{"formula": "fluorinated (001) surface of monoclinic HfO2 with a bridging F coverage of 7.6 nm⁻²", "case": "C atom (bonded to 3 C and Ru; one of 2 alike) of intact adsorbed Ru(EtCp)2, 0.95 nm⁻² coverage", "xc": "HSE06 ΔSCF on r²SCAN+rVV10 geometries", "remark": "not checked against measurements; one of several forms of this termination; the surface is metastable, as it has a lower form", "core-level C 1s binding-energy shift (relative to C bonded to 3 C and Ru in gaseous Ru(EtCp)2) [eV]": 0.06}
{"formula": "OH-terminated α-cristobalite SiO2(101) bearing 4.9 single Si–OH groups per square nanometer", "case": "C atom (in C6H17HfN2Se; bonded to 3 H and N; one of 2 alike) of the adsorbed product of the step O-Hf(NEtMe)3* + H2Se → O-Hf(NEtMe)2(SeH)* + HNEtMe (earlier: Hf(NEtMe)4 binds at O-H and loses NEtMe as HNEtMe), 0.61 nm⁻² coverage", "xc": "PBEsol ΔSCF on r²SCAN+rVV10 geometries", "remark": "not checked against measurements; the product may have lower forms", "core-level C 1s binding-energy shift (relative to C bonded to 3 H and N in gaseous Hf(NEtMe)4, a mean over 4 such atoms) [eV]": -0.18}
{"formula": "adsorbate-free β-Si3N4(10-10)", "case": "C atom (in CH3Al; bonded to 3 H and Al) of reacted AlMe3 (split into CH3Al (on N) and 2 × CH3 (on Si)), 0.76 nm⁻² coverage", "xc": "PBEsol ΔSCF on r²SCAN+rVV10 geometries", "remark": "not checked against measurements; other products may be lower", "core-level C 1s binding-energy shift (relative to C bonded to 3 H and Al in gaseous AlMe3) [eV]": 0.32}